Simulation summary

compound	space group	theory	remark	top zone-centre optical mode [cm-1]
Ag4CuI4Br	I-4	r²SCAN+rVV10	without LO-TO splitting	145
Ra2LaI2Br5	P21/m	r²SCAN+rVV10	without LO-TO splitting	166